Simulation summary

compound	symmetry	theory	result
Cu2GaBS4(1 0 1)	I-4	r2SCAN+rVV10	E_surf 0.68 J/m^2
Ga8O5(BO4)(BO3)3	Cm	r²SCAN	LTC in the direction of easiest heat flow at 300 K from the phonon Boltzmann equation at the r2SCAN level 7.26 W m-1 K-1
Ba5Ga5Bi	P-6m2	r²SCAN	bulk modulus B0 32 GPa
YSbO4	P-1	DD-RSH-CAM with spin-orbit coupling	calculated smallest vertical gap relative to the band gap Eg, both from DD-RSH-CAM 0.08 eV
SmP3O9	C2221	r2SCAN+rVV10	modulus of rigidity 34 GPa; E 90 GPa
Mg2Al2Se5	P-3m1	r2SCAN+rVV10	total magnetic moment per atom 0.00 μ_B/atom
L-Mg2NF(0 0 1)	-	r²SCAN	E_surf 0.98 J/m^2
BiGa2Te4	P4/nnc	r2SCAN+rVV10	formation energy per atom -0.36 eV atom⁻¹